Computed values

Task: estimate the DFT (r2SCAN) result for MgY₂Rh₂ in Immm, orthorhombic (at 6 GPa).
Answer: volume 19.7 Å^3/atom

Task: estimate the DFT-LDA result for SrMgBeN₂ in I4mm, tetragonal.
Answer: volume 13.9 Å^3/atom

Q: What does PET-OMat-S (machine-learned potential) give for Nb₃AsP₂ in P6̄m2, hexagonal?
A: The volume is 16.7 Å^3/atom.

Task: estimate the r²SCAN+rVV10 result for Zn2ZrO4 in Imma.
Answer: volume 11.7 Å^3/atom